DFT results

Pt-Au-Zn compound PtAuZn6 in R-3m, rhombohedral / DFT-r2SCAN / Pt 5d electron count per atom (filled states): 9.4 / Pt 5d-band center vs. E_F (occupied states): -3.75 eV / Au 5d electron count per atom (filled states): 9.8 / Au 5d-band center vs. E_F (occupied states): -5.57 eV / Zn 3d electron count per atom (filled states): 10 / Zn 3d-band center vs. E_F (occupied states): -8.08 eV
MoCr2Rh5 in I4/mmm / DFT-r2SCAN / plasma frequency: 5.71 eV / RMS Fermi velocity: 4.37 ×10⁵ m/s / λ × ρ_0: 7.08 ×10⁻¹⁶ Ω m² / minimum plasma energy ħω_p: 5.63 eV / maximum plasma energy ħω_p: 5.87 eV / resistivity scaling figure of merit ρλ for the best axis: 7.07 ×10⁻¹⁶ Ω m²
CuUCl6 (copper uranium chloride) in C2/m, monoclinic / r²SCAN+U+rVV10 / normalized first moment of the occupied Cl 3p projected density of states about the VBM: -3.08 eV
Br2 I4 Tc1 Tl2 in C2/m, monoclinic / r²SCAN+rVV10 / Tl-site V_zz: -5.11 ×10²¹ V/m² / electric field gradient asymmetry η at the thallium nucleus: 0.54 / Tc-site V_zz: -2.35 ×10²¹ V/m² / electric field gradient asymmetry η at the technetium nucleus: 0.13 / absolute value of eQV_zz/h at the technetium nucleus: 7.32 MHz / highest nuclear quadrupole resonance frequency of technetium: 1.22 MHz
Ba3TlBr (barium thallium bromide) in P21/m, monoclinic / r²SCAN+rVV10 (remark: metallic, and in good metals electrons carry most of the heat) / bulk-to-shear modulus ratio: 1.93 / longitudinal elastic wave velocity (v_l): 2.28 km/s / transverse sound velocity: 1.26 km/s / Debye velocity: 1.40 km/s / Debye characteristic temperature: 119 K / minimal lattice thermal conductivity (k_min): 0.22 W m⁻¹ K⁻¹
Sc-Ru-Rh compound Sc4RuRh3 in I4/mmm, tetragonal, 99Ru Mössbauer effect / DFT-r2SCAN / ruthenium isomer shift referenced to metallic ruthenium: -0.16 mm/s / e²qQ for Ru: 0.03 mm/s / Ru-site V_zz: 0.42 ×10²¹ V/m² / electric field gradient asymmetry η at the ruthenium nucleus: 0.00
LaMgIr2Ge2 (lanthanum magnesium iridium germanide) in P-3m1, trigonal / DFT-r2SCAN / DOS at E_F with SOC: 0.61 per eV per atom
Ni2RhGa in P4/mmm / DFT-r2SCAN / CIE L*: 81 / CIELAB red-green coordinate a*: -3 / yellowness (b*): 1 / CIELAB chroma: 3